Simulation summary

formula	system	method	remark	excess normal force per unit width per face along the 5.04 Å cell edge (positive in tension) [N/m]	surface excess stress per side of the slab, at right angles to the 5.04 Å cell axis (negative if compressive) [N/m]	per-face excess shear stress magnitude along the 5.04 Å cell vector [N/m]
free-standing (101) slab of polar orthorhombic (Pca21) Hf0.5Zr0.5O2 with 8 cation layers	3 F⁻ added at the positive polar surface and 3 F replacing O at the negative one per 74 Å², 1×2 in-plane supercell, polar c axis, Hf planes alternating with Zr planes	r2SCAN+rVV10	not checked against measurements; includes the effect of the field from its faces' net charge	1.07	3.75	1.03